Calculated properties

a-InGaZnO4 obtained at a quenching rate of 3 K ps⁻¹, O atom (bonded to 2 Ga and 1 Zn; 2.63 Å from the defect) at interstitial H (charge -1; as H on metal; nearest metals Zn at 1.8 Å, In at 2.0 Å, Zn at 2.1 Å, Ga at 3.1 Å and Ga at 3.4 Å) | r2SCAN (remark: not checked against measurements; a learned potential made the glass; usually not the lowest form at this charge; includes a lasting rearrangement of the glass; without the cell's charged background, about 0.2 eV higher per unit of positive charge; with the core hole its sign may differ) | initial-state O 1s core-level shift (CLS) from the mean O binding energy in the defect-free film 0.14 eV | initial-state O 1s core-level binding energy shift relative to the same atom in the defect-free structure -0.31 eV
amorphous In-Ga oxide (In:Ga = 1:1), O atom (bonded to 2 In and 1 Ga; 2.65 Å from the defect) at an O vacancy (charge +2; the missing O was bonded to 3 In and 1 Ga; nearest metals In at 2.2 Å, Ga at 2.3 Å, In at 2.5 Å, In at 2.6 Å and Ga at 3.8 Å) | r2SCAN (remark: not checked against measurements; a learned potential made the glass; without the cell's charged background, about 0.2 eV higher per unit of positive charge; with the core hole its sign may differ) | initial-state O 1s core-level shift (CLS) from the mean O binding energy in the defect-free film 0.06 eV | initial-state O 1s core-level binding energy shift relative to the same atom in the defect-free structure 0.49 eV